Computed values

[HSE03] Al₂Co₇ [P3̄m1]: computed VBM–CBM gap = 0.00 eV
[DFT-r2SCAN] Ga₆Ag₂SrBa [Amm2]: N(E) within ~0.4 eV of E_F = 0.360 states/eV per atom, highest zone-center phonon frequency of the computed cell = 203.9 cm-1, mixing energy relative to BaAgGa₃ and SrAgGa₃ in the I4mm structure = 0.672 meV per atom
[GFN1-xTB (tight binding)] Pb₄GeSe₂Te₃ [R3m]: volume = 27.4 Å³ per atom
[DFT (LDA)] HgRb₂GeSe₄ [I4̄2m] (remark: doubtful): electron band mass = 0.61 m_e